According to DFT (r2SCAN), trigonal RhTi3V4S14 (P3, No. 143) has an average volume per atom of 18 Å³/atom.

At the hybrid DFT (HSE06) level, MgCd3Te4 (P-43m) shows a formation energy from the elements of -0.7 eV per atom.

At the hybrid DFT (HSE06) level, rhombohedral Sc3AlO6 (R-3, No. 148) shows a computed smallest direct gap of 6.34 eV.

According to DFT (r2SCAN), triclinic Y2Bi12PtRuO24 (P1, No. 1) (remark: the magnetic order is undecided) has a largest atom-resolved magnetic moment of 1.41 μB, a saturation magnetisation μ_0M_s of 0.00 T and an energy change from FM to the most stable non-FM ordering of -1 meV per magnetic atom.

At the r2SCANh level, Ag16PdTa14WO48 (R-3) shows a formation energy from the elements of -2.1 eV per atom.

According to r2SCAN+U+rVV10, O3-type sodium ferrite has a shear modulus μ of 84 GPa and a modulus of elasticity in tension of 207 GPa.

At the DFT (r2SCAN) level, orthorhombic BaSr3Al8 (Pmm2, No. 25) shows a B0 of 45 GPa.

At the DFT (r2SCAN) level, cubic ZrCu4Cd (F-43m, No. 216) shows an average volume per atom of 14 Å³/atom.

According to r2SCAN+rVV10, monoclinic CuZnAlTe3 (Cm, No. 8) has a B0 of 56 GPa.

According to DFT (r2SCAN), hexagonal WSi2N4 (0001) (P63/mmc, No. 194) has an ionization potential of 5.1 eV.

According to r2SCAN+rVV10, tetragonal polonium(II) sulfide (P42/mmc, No. 131) has a formation energy from the elements of 0.1 eV per atom.

At the DFT (r2SCAN) level, orthorhombic LaMn2Ni3 (001) (Cmmm, No. 65) shows a surface energy per unit area of 1.6 J m⁻².